DFT results

Sc4AsSe2 (Cmcm, #63) | r2SCAN | K0: 86 GPa
CuAuS (Cmme) | r2SCAN | K0: 73 GPa
Ta4GeB (P4/mcc) | r2SCAN+rVV10 | K0: 237 GPa
UNi2Si2 (I4/mmm) | r2SCAN | K0: 147 GPa